Compound	Symmetry	Case	Theory	Remark	Result
Sc$_8$As$_3$Te$_4$S	R$\bar{3}$m, No. 166	neutral As vacancy (V$_\text{As}$), 32-site supercell, all Δμ = 0 relative to the elemental phases	optB88-vdW	doubtful: it includes the strain energy of another functional's geometry	energy of formation 4.1 eV
Ba$_3$WO$_5$Cl$_2$	P2$_1$/m, No. 11	neutral W vacancy (V$_\text{W}$), 44-site supercell, all Δμ = 0 relative to the elemental phases	DFT (PBEsol)	doubtful: the cell isn't fully relaxed	energy of formation 13.2 eV
WMo$_3$Se$_5$Te$_3$	Pm, No. 6	neutral W-on-Te antisite defect (W$_\text{Te}$) (site 3 of 3), 24-atom supercell	DFT-LDA	doubtful: the moment doesn't fit the electron count, so bands are partly filled on this k-mesh	theoretical widest gap in the density of states around E$_F$ 0.565 eV; theoretical gap between the highest occupied and lowest unoccupied levels 0.000 eV
Hf$_5$GaSb$_3$	P6$_3$/mcm, No. 193	Ge dopant on a Ga site (Ge$_\text{Ga}$), substituted fraction x = 1/4	DFT (r2SCAN)	-	average DOS within approximately ±0.4 eV of the Fermi level 0.384 states/eV per atom
Zr$_2$AuGe$_2$	P4/mbm, No. 127	(100) surface plane, thickness t = 13.6 Å	HISS	-	theoretical E$_g$ 0.0 eV
Co$_2$HfSi$_2$	I4/mmm, No. 139	Ga dopant on a Si site (Ga$_\text{Si}$), substituted fraction x = 1/10	DFT (PBEsol)	-	energy of substitution 1.3 eV
Y2RuAgC	P4/mmm	-	optB88-vdW	-	average DOS within approximately ±0.4 eV of the Fermi level 0.462 states/eV per atom
Pd$_4$Au$_5$	Immm, No. 71	(001) surface plane, thickness t = 11.9 Å	DFT-LDA	doubtful: it includes the strain energy of another functional's geometry	specific surface energy 2.2 J/m²
SrZn$_5$	P6/mmm, No. 191	Cu dopant on a Zn site (Cu$_\text{Zn}$) (6-fold site), substituted fraction x = 1/30	hybrid DFT (HSE06)	-	average DOS within approximately ±0.4 eV of the Fermi level 0.351 states/eV per atom
Ruddlesden-Popper K$_3$Ni$_2$F$_7$	-	Sr dopant on a K site (Sr$_\text{K}$) (9-fold site), substituted fraction x = 1/6	DFT (r2SCAN)	not the ground state	theoretical widest gap in the density of states around E$_F$ 1.834 eV; theoretical gap between the highest occupied and lowest unoccupied levels 0.000 eV
CsBH$_4$	-	film with its surfaces parallel to the (001) planes, thickness: approx. 14 Å, indexing: ordered cell, substitution: Br for outermost H	PBEsol+D3(BJ)	-	electron work function 2.3 eV
Pt$_4$Ag	-	film with its surfaces parallel to the (101) planes, ~10 Å slab cut parallel to {531} of the cubic parent structure, with Pd occupying the outermost Pt sites	DFT (PBEsol)	-	average DOS within approximately ±0.2 eV of the Fermi level 1.472 states/eV per atom
Rb$_2$CuCl$_2$Br$_2$	P2$_1$/c, No. 14	Ga dopant on a Cu site (Ga$_\text{Cu}$), substituted fraction x = 1/4	hybrid DFT (HSE06)	doubtful	net spin magnetization integrated over the cell 2 μB; maximum atom-resolved spin moment 0.441 μB
NiPtAl	Pnma	-	hybrid DFT (HSE06)	doubtful: it includes the strain energy of another functional's geometry	E$_f$ -0.8 eV atom⁻¹
CsBi$_2$F$_7$	Cmmm, No. 65	(100) surface plane, thickness t = 7.3 Å	SevenNet-0 (machine-learned potential)	-	specific surface energy 0.2 J/m²
CsRbI$_2$Cl$_{12}$	R$\bar{3}$m, No. 166	-	AM05	-	v$_t$ (polycrystal) 0.928 km s⁻¹; Debye characteristic temperature from elastic data 96.90 K
Y4SiGeTe2	P2/m	Bi substituting for Te (site 1 of 2), 1 in 8	r²SCAN+rVV10+SOC	doubtful: it includes the strain energy of another functional's geometry	energy of substitution 1.8 eV
Zr4CoPt	P4/mcc	(101) surface, 6.2 Å film	DFT (r2SCAN)	-	specific surface energy 1.8 J/m²
Sr$_2$Rh$_4$ZnSn$_3$	P$\bar{4}$m2, No. 115	Al dopant on a Sn site (Al$_\text{Sn}$) (5-fold site), Al doping level: 16.7%	optB86b-vdW	-	average DOS within approximately ±0.4 eV of the Fermi level 0.465 states/eV per atom
NaMgLaTeO6	P21/m	V substituting for Te, 1 in 4	DFT (r2SCAN)	-	unit-cell edge length a 5.534 Å; b lattice parameter 5.504 Å; cell parameter along the c axis 7.848 Å; avg. dopant–NN distance (6 neighbors) 1.915 Å; per-atom volume change ΔV/V$_0$ -0.977 %
U$_4$Re$_7$Si$_6$	Im$\bar{3}$m, No. 229	neutral Si self-interstitial (Si$_\text{i}$), 34-atom supercell	r²SCAN+D3(BJ)	-	average DOS within approximately ±0.4 eV of the Fermi level 0.792 states/eV per atom
Ti$_2$TaNbC$_4$	P4mm, No. 99	Hf dopant on a Ti site (Hf$_\text{Ti}$) (site 1 of 2), substituted fraction x = 1/8	hybrid DFT (HSE06)	-	average DOS within approximately ±0.4 eV of the Fermi level 0.216 states/eV per atom
Fr$_2$PtH$_2$	I4/mmm, No. 139	(100) surface plane, thickness t = 8.8 Å	r²SCAN+SOC	-	conduction band minimum below the vacuum level 1.3 eV
Sc$_3$CoIn$_3$Ge$_2$	P$\bar{6}$2m, No. 189	(10$\bar{1}$0) surface plane, thickness t = 6.1 Å	DFT (r2SCAN)	-	average DOS within approximately ±0.2 eV of the Fermi level 0.634 states/eV per atom